Na5Bi6Te12 in No. 10, (11-8) surface | r²SCAN+rVV10 (remark: perhaps lowered by a distortion) | surface energy γ: 0.36 J/m²
Y2Zr4C3N3 in No. 11 | DFT-r2SCAN | ΔE_f: -1.46 eV per atom
Ba2PbTeO6 in C2/m | G₀W₀@r²SCAN | theoretical fundamental band gap from G₀W₀: 3.50 eV
CrTiN2 in No. 166 | DFT-r2SCAN | density: 5.78 g cm⁻³ | formation energy with respect to competing phases: 30 meV per atom | cohesive energy per atom: 5.81 eV per atom | density of states at the Fermi level: 0.25 per eV per atom
GeSi13C14 in P3, B on C's site | the study of a defect (r²SCAN+rVV10, against HSE06's band edges, with one trapped carrier's self-interaction removed) | energy of formation of the defect with the Fermi energy at the gap centre, in the growth limit that favours it: 1.67 eV
KSnSiP2 in No. 12 | r²SCAN+rVV10 | volume: 27.3 Å3/atom
Ag7Au11In2 in No. 99 | DFT-r2SCAN | net magnetic moment μ: 0.00 μB per atom
CuSc2AsS2 in R3m | r²SCAN+rVV10 | density: 4.32 g cm⁻³ | formation energy with respect to competing phases: 61 meV per atom | cohesive energy per atom: 5.16 eV per atom
Y4Zr5W2C8 in P2/m, interstitial He | DFT-r2SCAN | binding energy of an extra helium atom to the host lattice: -0.85 eV | partial atomic volume of a single added He atom: 2.8 Å^3 | Δμ_tot of the cell upon incorporation of a single He atom: 0.00 Bohr magnetons
Zr3Ta6C8 in No. 162, (11-22) surface | DFT-r2SCAN (remark: on (11−22), N next to Zr, H to C and Zr) | r2SCAN activation energy for NH3 dissociation from the gas phase: 0.04 eV | kinetic barrier to dissociation of surface-bound NH3 with the r2SCAN meta-GGA: 1.12 eV | r2SCAN saddle-point energy for NH3 dissociation: 0.04 eV
Cd9In14GeS32 in No. 12 | DFT-r2SCAN | volume: 23.1 Å3/atom
Pd13Tl3 in Amm2 | DFT-r2SCAN | B_0: 153 GPa
Th2C in No. 166 | r²SCAN+D4 | theoretical band gap: 0.00 eV
HfNi3 in Pm-3m | DFT-r2SCAN | B_0: 198 GPa
TlLa11Nb4O28 in No. 6 | DFT-HSE06 | volume: 15.0 Å3/atom
Ni2Ga2Ge in P63/mmc, (20-25) surface, no spin | DFT-r2SCAN | surface energy γ: 1.12 J/m²
Zr4V4Ge3Si in No. 99 | DFT-r2SCAN | rigidity modulus: 85 GPa | elastic modulus: 210 GPa
LiGaTe2 in No. 33, (010) surface, against: water | G₀W₀@r²SCAN, with the vacuum from r²SCAN | G₀W₀ ionisation potential (IP): 6.55 eV | electron affinity from one-shot GW: 3.66 eV
CsHfTa16Bi2 in P4mm | r²SCAN+rVV10 | volume: 20.2 Å3/atom
La2RhCu2 in No. 63 | DFT-r2SCAN | rigidity modulus: 21 GPa | elastic modulus: 58 GPa
Pd4Be3Si in Im-3m | DFT-r2SCAN | weighted surface energy of the Wulff shape: 1.47 J/m² | largest {hkl} Wulff area fraction: 64 % | flatness of the crystal's equilibrium form: 1 | elongation of the equilibrium morphology: 1 | Wulff shape sphericity Ψ: 0.96 | formation energy at a particle size of 5 nm: -0.380 eV per atom
CuVS3 in No. 62 | DFT-r2SCAN | rigidity modulus: 25 GPa | elastic modulus: 64 GPa
Ba6ZnSnO2 in No. 51 | DFT-r2SCAN | largest atomic magnetic moment: 0.31 Bohr magnetons | saturation magnetization: 0.00 T | magnitude of the spin polarisation of the Fermi-level density of states: 0.00 % | magnetic energy difference ΔE = E_other − E_FM (lowest-energy other order): -19 meV per magnetic atom
Li6Cu4MgZn4Si5S20 in No. 82, nickel replacing copper (Ni_{Cu}) | r²SCAN, against HSE06's band edges | position of the defect's donor level below E_CBM: 2.64 eV | acceptor charge transition level referenced to the VBM: 2.72 eV | depth of the defect's deepest level from the nearer band edge: 0.95 eV | acceptor-related emission peak energy: 2.35 eV | defect capture barrier E_b (classical): 4.89 eV